{"formula": "Ag2V3S6Se (10-10)", "sg": "P-62m", "case": "d_slab = 4.7 Å", "xc": "HSE06", "remark": "doubtful", "workfunction [eV]": 5.42}